RPBE//rev-vdW-DF2 gives Cu15Si4 (space group I-43d) a ΔfH at T = 298 K within the harmonic approximation of -0.066 eV/atom.
RPBE on r²SCAN geometries gives one impact of a neutral 14 eV Ar atom on graphite(0001) (incident at 60° from the normal, on a line that passes 1.80 Å from C at the top and 0.95 Å from C at the top, slab at 0 K, at the moment of the greatest force on the projectile) (remark: not checked against measurements; one trajectory, not a mean) a relative potential energy (reference: substrate at rest, projectile far from the surface) of 3.25 eV.
a mean-field microkinetic model on optB88-vdW//rev-vdW-DF2 (worse than guessing on published processes) predicts that Co growth on Co(0001) by thermal ALD, half-cycle A: CoCl2, half-cycle B: CH3OH (doses: 10 Pa for 2 s then 100 Pa for 10 s, with 5 s purges) (remark: this model missed its lab check; growth may be false or begin too cold, as the functionals may put it too far downhill; no growth of Co, with solid CoCl2 favoured; that may be false, as this functional puts deposition too far uphill) has a net growth per cycle (GPC) of Co at 100 °C of 0.00 atoms/nm² and a net growth per cycle (GPC) of Co at 200 °C of 0.00 atoms/nm².
ωB97X-D3(BJ) gives the formation of Cu(SiH2Cl)Cl2 from CuCl and SiH2Cl2 by gas-phase oxidative addition a Hirshfeld atomic charge on copper in reactant 1 of 0.42 e, a reacting Si-Cl bond distance in reactant 2 of 2.04 Å, a Mayer bond order in reactant 2 of the Si–Cl bond involved in the reaction of 1.18 and a Si Hirshfeld charge (reactant 2) of 0.35 e.
rev-vdW-DF2 on r²SCAN+rVV10 geometries gives the reaction Si-C + HF → Si-F + H-C of one molecule with one Si-C bond in hydrogenated amorphous silicon carbide (a-SiC:H, 42 at.% H, Si40C44H60 cell) (at one 1.91 Å bond picked for a low product, with the attacked Si bonded to 1 H and 3 C, and the leaving C to 1 H and 3 Si at angles of 101°, 103° and 131° to the bond) (remark: not checked against measurements; the glass is a bond-switching model) an E(pre-reaction complex) − E(empty glass) − E(free molecule) of -0.21 eV.
r²SCAN+rVV10 gives the reaction Ge-H* + HfCl4 → Ge-HfCl3* + HCl (ligand exchange on a hydrogen-ended surface) on Ge(111) terminated by one H atom per outermost Ge atom (A = 1.25 nm² per surface cell) a d(H–Cl) at the TS (bond formed) of 1.42 Å, a d(Hf–Ge) at the TS (bond formed) of 2.88 Å, a transition-state interatomic distance of the Ge–H bond broken in the reaction of 2.12 Å, a transition-state interatomic distance of the Hf–Cl bond broken in the reaction of 2.65 Å and a lower bound on ν_imag at the transition state of 198 1/cm.
r²SCAN + T-matrix and Boltzmann transport predicts that Te on Sb's site in AlSb (space group F-43m) (charge +1, no free-carrier scattering, 1e20 defects/cm³) (remark: this method missed its lab check on dopants that give free carriers) has an average phonon-defect scattering rate at 0.5 THz due to the mass difference only of 0.00016 ns⁻¹, an average phonon-defect scattering rate at 1 THz due to the mass difference only of 0.0034 ns⁻¹, an average phonon-defect scattering rate at 1.5 THz due to the mass difference only of 0.038 ns⁻¹, an average phonon-defect scattering rate at 2 THz due to the mass difference only of 0.21 ns⁻¹ and an average phonon-defect scattering rate at 3 THz due to the mass difference only of 0.27 ns⁻¹.
PBEsol gives wurtzite-structure AlN with 8.33% of its cation sites occupied by In ((0001) film, -2% biaxial strain, one Al44In4N48 SQS, single-domain) (remark: not checked against measurements) an elastic tensor component C11 of 391 GPa, an elastic tensor component C12 of 160 GPa, an elastic tensor component C13 of 110 GPa, an elastic tensor component C33 of 399 GPa and an elastic tensor component C44 of 95 GPa.
PBE0-D3(BJ)//ωB97X-D3(BJ) gives the vapor-phase conversion of MoCl5 and Si2H6 into MoHCl4 and SiH3SiH2Cl by exchange of ligands (remark: not checked against measurements) a H(TS) − H(separated reactants) at 298 K on the doublet (S = 1/2) surface of 39.5 kJ mol⁻¹.
r²SCAN gives an extra Ru atom in fluorosilicate glass (SiOF) with 7% F (charge 0 e, most stable site in each amorphous cell, cell-averaged) (remark: the glass is a bond-switching model) a Bader charge of Ru of 0.21 e and a net spin magnetization of 2 Bohr magnetons.
r²SCAN+rVV10 predicts that the reaction Si-N + HF → Si-F + H-N of one molecule with one Si-N bond in Si-rich a-SiN:H with 13 at.% H (Si52N56H16 model) (at one 1.78 Å bond selected for its low-energy transition state, attacked Si coordinated to 3 N and 1 Si, leaving N to 3 Si at 103° and 113° to that bond) (remark: the glass is a bond-switching model) has a change in zero-point energy on forming the prereaction complex from the gas-phase molecule and the empty glass of 0.07 eV.
r²SCAN + Boltzmann transport with a constant mean free path gives AlB2 (space group P6/mmm, No. 191) (r²SCAN geometry) (remark: this method missed its lab check) an ordinary Hall coefficient R0 at 295 K in a weak field parallel to a (negative for electron-like carriers) of -1.92 ×10⁻¹⁰ m³/C, a RH (ordinary, B → 0, B ∥ c, T = 295 K, negative if electron-like) of -0.018 ×10⁻¹⁰ m³/C and a direction-averaged initial slope dρ_H/dB of the ordinary Hall resistivity at 295 K (negative if electron-like) of -1.28 ×10⁻¹⁰ m³/C.
PBEsol (partly with r²SCAN force constants) + T-matrix and Boltzmann transport predicts that arsenic substituting for gallium in GaInO4Zn (space group R3m, No. 160) (ordered structure, +2 charge state, defect concentration 1×10²⁰ cm⁻³, electron-phonon scattering neglected) (remark: the same calculation in r2SCAN missed its lab check on dopants that give free carriers; the defect's scattering is probably a little low; the real, disordered material conducts heat much less well) has an average defect scattering rate of 0.5 THz phonons from the force-constant difference alone of 0.012 ns⁻¹, an average defect scattering rate of 1 THz phonons from the force-constant difference alone of 0.15 ns⁻¹, an average defect scattering rate of 1.5 THz phonons from the force-constant difference alone of 0.66 ns⁻¹, an average defect scattering rate of 2 THz phonons from the force-constant difference alone of 2.2 ns⁻¹, an average defect scattering rate of 3 THz phonons from the force-constant difference alone of 22 ns⁻¹ and an average defect scattering rate of 4 THz phonons from the force-constant difference alone of 39 ns⁻¹.
RPBE predicts that Zr on Rh's site in Rh (space group Fm-3m) (remark: the same calculation in PBEsol missed its lab check) has a relaxation volume ΔV_rel of 6.4 Å^3, a slope of the defect formation energy versus biaxial strain in the (111) plane (tensile positive) of -143 meV/% and a slope of defect formation energy vs. axial tensile strain, uniaxial stress in the [100] direction of -39 meV/%.
r²SCAN predicts that interstitial Ir in wurtzite GaN (space group P63mc) (net spin 0 μB at charge +1 and 1 μB at charge 0) (remark: a lower electronic state was found; such barriers missed their lab check, and real ones can be far lower) has an electron capture barrier Eb (classical, CCD, initial charge state q = +1) of 0.01 eV, a Marcus barrier for electron capture in charge state +1 of 0.02 eV, a classical hole trapping barrier from configuration-coordinate potential energy curves, defect charge 0 before capture of 0.26 eV and a hole capture barrier from Marcus theory (initial charge state 0) of 0.10 eV.
ωB97M-V//ωB97X-D3(BJ) predicts that the gas-phase dissociation NbO(OMe)⁺ → Nb(OMe)⁺ + O (remark: not checked against measurements) has a ΔE_diss(0 K) of 6.51 eV.